First-principles data

MnCoGa2 (space group P4/mmm) by r2SCAN => d ln M/d ln V 1.84, bulk modulus 116 GPa
V3Zn2 (space group I4/mmm) by r2SCAN => d ln M/d ln V 4.42, bulk modulus 119 GPa
Ti6InAl (space group P-6m2) by r2SCAN => d ln M/d ln V 5.69, bulk modulus 111 GPa
Na2Ti2Sb2O (space group I4/mmm, no. 139) by r2SCAN => d ln M/d ln V 0.88, bulk modulus 51.2 GPa
CoPd (space group Cmcm, no. 63) by r2SCAN => d ln M/d ln V 0.23, bulk modulus 191 GPa
YCoSn (space group Pnma) by r2SCAN => d ln M/d ln V 1.03, bulk modulus 76.7 GPa
Mn3Pd4Ag (space group Pmmm) by r2SCAN => d ln M/d ln V 0.32, bulk modulus 140 GPa
VCrRh6 (space group P-6m2, no. 187) by r2SCAN => d ln M/d ln V 1.88, bulk modulus 256 GPa
Fe4Co3 (space group C2/m, no. 12) by r2SCAN => d ln M/d ln V 0.41, bulk modulus 196 GPa
Ca2BiIrO6 (space group P21/c, no. 14) by r2SCAN => d ln M/d ln V 1.02, bulk modulus 134 GPa
Y2Fe2C3 (space group C2/m, no. 12) by r2SCAN => d ln M/d ln V 2.93, bulk modulus 129 GPa
Co3Zn2Ge2 (space group R-3m) by r2SCAN => d ln M/d ln V 13.4, bulk modulus 148 GPa
V2Se3 (space group P-1, no. 2) by r2SCAN => d ln M/d ln V 0.33, bulk modulus 65.0 GPa
MnIr2Al3 (space group P4/mmm, no. 123) by r2SCAN => d ln M/d ln V 1.57, bulk modulus 166 GPa
ordered Hf0.5Zr2Ti0.5Si2 (space group P4/m, no. 83) by r2SCAN => d ln M/d ln V 2.47, bulk modulus 140 GPa
La2Mn3Cu9As7 (space group P-6, no. 174) by r2SCAN => d ln M/d ln V 0.31, bulk modulus 101 GPa
ZrCo2GaAl4 (space group I4/mmm, no. 139) by r2SCAN => d ln M/d ln V 5.91, bulk modulus 133 GPa
GaTi4Te8 (space group F-43m, no. 216) by r²SCAN+rVV10 => d ln M/d ln V 0.61, bulk modulus 48.2 GPa
ZrTiAg (space group P4/nmm, no. 129) by r2SCAN => d ln M/d ln V 7.46, bulk modulus 108 GPa
Sr5Ga2 (space group C2/c, no. 15) by r2SCAN => d ln M/d ln V 0.54, bulk modulus 19.4 GPa
MgTa5Ru6 (space group Immm, no. 71) by r2SCAN => d ln M/d ln V 19.5, bulk modulus 241 GPa
Ba11Bi10 (space group I4/mmm, no. 139) by r²SCAN+rVV10 => d ln M/d ln V 0.55, bulk modulus 29.7 GPa
TiTaZn4 (space group F-43m, no. 216) by r2SCAN => d ln M/d ln V 1.61, bulk modulus 141 GPa
Ti3Ge2 (space group P4/mbm, no. 127) by r2SCAN => d ln M/d ln V 12.2, bulk modulus 135 GPa
Sr2HfNbO6 (space group P4/mmm, no. 123) by r2SCAN => d ln M/d ln V 1.00, bulk modulus 180 GPa
HfFeIrIn (space group F-43m, no. 216) by r2SCAN => d ln M/d ln V 1.23, bulk modulus 163 GPa
LaY2Mg3 (space group P4/mmm, no. 123) by r2SCAN => d ln M/d ln V 8.57, bulk modulus 38.2 GPa
YBiNi2O6 (space group R3, no. 146) by r²SCAN+U => d ln M/d ln V 0.11, bulk modulus 146 GPa
YFeAl2 (space group Cmcm) by r2SCAN => d ln M/d ln V 0.91, bulk modulus 85.0 GPa
MnTe2 (manganese ditelluride) (space group Pnnm, no. 58) by r2SCAN => d ln M/d ln V 0.31, bulk modulus 36.3 GPa; vs experimental value: bulk modulus 36 GPa (marcasite)
Sc2TiZnO (space group P4/mmm) by r2SCAN => d ln M/d ln V 1.71, bulk modulus 116 GPa
Zr2VMn3 (space group P63/mmc, no. 194) by r2SCAN => d ln M/d ln V 1.64, bulk modulus 76.5 GPa